We ran r2SCAN+rVV10 on PaCaTl2S4 (P2/m, #10) and found that its formation energy from the elements is -1.50 eV/atom.
We ran DFT (r2SCAN) on Ti4C2AsS (P-6m2, #187) and found that its formation energy from the elements is -1.22 eV/atom.
When MnCsPO4 (Pna2_1, #33) is calculated with r2SCAN+U, the formation energy from the elements is -2.49 eV/atom.
We ran DFT (r2SCAN) on Ni6MgAs3P (P-6m2, #187) and found that its formation energy from the elements is -0.37 eV/atom.
We ran DFT (r2SCAN) on ZnCuRh6 (C2/m, #12) and found that its formation energy from the elements is -0.09 eV/atom.
When Tl2GaCrF6 (Pmmn) is calculated with r2SCAN+U, the formation energy from the elements is -2.35 eV/atom.
When 1T-titanium(IV) sulfide is calculated with r2SCAN+rVV10, the formation energy from the elements is -1.51 eV/atom. In the lab, it shows a formation enthalpy of -407.1 kJ/mol (hexagonal, 298 K).
When Ir5Ru3 (Pmm2, #25) is calculated with DFT (r2SCAN), the formation energy from the elements is 0.00 eV/atom.
We ran DFT (r2SCAN) on Na6HCl5 (C2/m) and found that its formation energy from the elements is -1.77 eV/atom.
When Y3Ni4Ge4 (Immm) is calculated with DFT (r2SCAN), the formation energy from the elements is -0.75 eV/atom.
We ran DFT (r2SCAN) on AlGa2Pd2Ba (Cmcm, #63) and found that its formation energy from the elements is -0.72 eV/atom.
We ran DFT (r2SCAN) on Ni4TiHf2As4 (Pm, #6) and found that its formation energy from the elements is -0.79 eV/atom.
When Ag3BO3 (P63/mmc) is calculated with r2SCAN+rVV10, the formation energy from the elements is -0.95 eV/atom.
We ran r2SCAN+U on SnNiCu2O4 (P2/m, #10) and found that its formation energy from the elements is -1.24 eV/atom.
We ran r2SCAN+rVV10 on PaRb2I2Cl4 (I4/mmm, #139) and found that its formation energy from the elements is -2.04 eV/atom.
We ran DFT (r2SCAN) on CuPt6Mo (P4/mmm, #123) and found that its formation energy from the elements is -0.24 eV/atom.